First-principles data

| formula | symmetry | case | theory | E_form [eV atom⁻¹] |
|---|---|---|---|---|
| NbxY1−xB2 (x = 0.5) | P6/mmm, #191 | random-alloy phase | r2SCAN | -0.73 |